Simulation summary

BaNiSi (space group P4/nmm) by PBEsol+DMFT -> maximum long-time d-shell magnetic moment in the paramagnetic phase 0.059 μ_B, instantaneous d-shell moment (maximum over sites) 0.980 μ_B, quasiparticle mass renormalization 1.100
AgPdO₂ (space group C2/m, No. 12), (100) facet, 11.5 Å film by DFT (PBEsol) -> electron affinity (EA) 4.18 eV
V₃TaO₁₀ (space group P4̄m2, No. 115) by PET-OMat-S+D3(BJ) (machine-learned potential) -> elastic modulus C44 24.35 GPa, Poisson's ratio (Voigt–Reuss–Hill average) 0.257
Zr2Al (space group Cmcm) by DFT (r2SCAN) -> cell length a 4.898 angstrom, b-axis length 8.488 angstrom, c 5.936 angstrom, ρ 5.638 g/cc, mean nearest-neighbor separation 2.874 angstrom, mean interatomic distance between aluminum and its 11 nearest neighbouring atoms 3.053 angstrom; vs experiment: Zr2Al (phase not stated): density 5.654 g/cm³ (X-ray density)
ZrSc₄N₄ (space group I4/m, No. 87) by DFT (r2SCAN) -> electronic density of states near the Fermi level (within about 0.2 eV) 0.311 states/eV per atom
Al6PAsSb4 (space group P1), B substituting for Al (site 6 of 6), 1 in 24 by hybrid DFT (HSE06) -> substitution energy E_sub 2.50 eV
In2GaBAs4 (space group Pmm2), S substituting for As (next to 2 B), 1 in 16 by PBEsol+D3 (remark: doubtful: it includes the strain energy of another functional's geometry) -> substitution energy E_sub -0.87 eV
Al₂Zn₂MgBa (space group P3̄m1, No. 164), Ga-on-Zn substitution, 1 in 8 by r2SCAN+SOC -> electronic density of states near the Fermi level (within about 0.4 eV) 0.436 states/eV per atom
Ga₂Mn₂Sc₂C (space group C2/m, No. 12), (100) facet, 13.0 Å film by DFT (r2SCAN) (remark: doubtful: the cells may be in different spin or electronic states, so their differences needn't come from the stated change) -> net magnetization 0.39 μ_B/atom
PtCo₅Mn₆ (space group Immm, No. 71) by PBEsol+DMFT -> maximum long-time d-shell magnetic moment in the paramagnetic phase 3.347 μ_B, instantaneous d-shell moment (maximum over sites) 3.547 μ_B
Ca2Ti2SO5 (space group Fmm2) by r2SCAN+D3(BJ) (remark: doubtful: it includes the strain energy of another functional's geometry) -> formation energy from the elements -3.19 eV/atom
PdMnSrAs₂ (space group I4̄m2, No. 119), (100) facet, 4.2 Å film by hybrid DFT (HSE06) (remark: doubtful: it includes the strain energy of another functional's geometry) -> surface energy σ 0.79 J/m^2